r2SCAN predicts that a neutral Si-on-Sn antisite defect (Si_{Sn}) (6-fold site) in ordered Sn1.5GeSi0.5N4 (C2/m, No. 12) (28-atom host supercell, chemical potentials taken from the elemental phases) (remark: doubtful: it includes the strain energy of another functional's geometry) has a formation energy E_f of -2.45 eV.
PBE gives GaO3Sc(100) surface (C2/m, No. 12) (film thickness 6.3 Å) a VBM depth below vacuum of 6.62 eV.